crystal & space group & theory & remark & formation energy [eV per atom] & experiment \\
\hline
CsKNaAu3Bi2 & R3m & AM05 & - & -0.30 & - \\
Sr₃Al₂O₆ (tristrontium aluminate) & No. 139 & LDA & - & -3.34 & Sr3Al2O6 (Pa-3): formation enthalpy -844.79 kcal/mol (298 K) \\
ordered Bi₂Se₀.₅Te₂.₅ & No. 12 & LDA & - & -0.12 & - \\
Al₂AsBi₂In & No. 156 & optB86b-vdW & - & 0.00 & - \\
TaNbMo2 & P4/mmm & SevenNet-l3i5 (machine-learned potential) & - & -0.19 & - \\
AgAs₂CuGa₄S₄ & No. 21 & r2SCAN & - & -0.57 & - \\
CdHgMgS₃ & No. 44 & PET-OMAD-S (machine-learned potential) & - & -0.74 & - \\
MgZn5CdTe7 & Cm & PBEsol & - & -0.45 & - \\
LaMg₂Zn₂ & No. 12 & MACE-MPA-0 (machine-learned potential) & doubtful: it relaxed to a cell whose proportions differ from the given one's by over 8% & -0.21 & - \\
VPt2Ag & P4/mmm & HSE06 & - & -0.42 & - \\
ordered Cd₀.₅Hg₀.₅Se₀.₅Te₀.₅ & No. 6 & HSE06 & - & -0.48 & - \\
AlGa3S6 & P1 & r2SCAN+D3(BJ)-ATM & doubtful: it includes the strain energy of another functional's geometry & -0.99 & - \\